Calculated properties

With r²SCAN, we obtain for a Ge DB (Si3≡Ge•) near the relaxed-Si0.75Ge0.25(001)/SiO2 interface (0.5 Å into the Si0.75Ge0.25 from interface 2, total charge 0, reaction: Ge• + H2O → Ge-OH + H) (remark: one path at one site in one model; the released atom ends up bonded, not free; not checked against measurements) a reverse barrier of 0.68 eV.